crystal & system & functional & remark & ETS relative to the gas-phase reactant [eV] \\
\hline
the reaction Ru(CO)4* → Ru(CO)3* + CO* on Ru(0001) precovered with 7.9 CO per nm² & 1.02 nm² cell & r2SCAN+rVV10//rev-vdW-DF2 & the same calculation in rev-vdW-DF2 missed its lab check on clean surfaces' barriers; only an estimate, as no saddle converged & -3.67 \\
the reaction Rh(C2H4)2(Cp)* → Rh(C2H4)2* + (Cp)* on Rh(211) precovered with 7.9 O per nm² & 1.78 nm² cell & optB88-vdW//rev-vdW-DF2 & the same calculation in rev-vdW-DF2 missed its lab check on clean surfaces' barriers; the layer rearranges into a higher form than its reference, and a lower one may exist; only an estimate, as no saddle converged & -1.01 \\
CH₃CH₂I* → CH₃CHI* + H* on Mo(110) precovered with 5.3 Br/nm² & 1.12 nm² surface supercell & r2SCAN+rVV10//rev-vdW-DF2 & the same calculation in rev-vdW-DF2 missed its lab check on clean surfaces' barriers; the layer rearranges into a higher form than its reference, and a lower one may exist; the path may rise further; any barrier to entering the layer is left out; only an estimate, as no saddle converged; further bonds break past the saddle; the top lies below the separated reactants or products & -0.67 \\
reaction AlH3(N(CH3)3)* → AlH2(N(CH3)3)* + H* on Ir(111) precovered with 3.1 acac per nm² & 1.61 nm² cell, acac: acetylacetonate & r2SCAN+rVV10//rev-vdW-DF2 & the same calculation in rev-vdW-DF2 missed its lab check on clean surfaces' barriers; the layer has a lower arrangement that the search missed; the layer rearranges into a higher form than its reference, and a lower one may exist; the search may have missed a lower arrangement of the layer; any barrier to entering the layer is left out & -3.81 \\